## TiRhAuSn in F-43m
DFT-LDA results
density of states within about 0.2 eV of the Fermi energy: 0.732 states/eV per atom
average Fermi velocity: 3.007 10⁵ m/s

## hexagonal ScNaO2 in #194
HSE results
computed minimum vertical band gap: 6.325 eV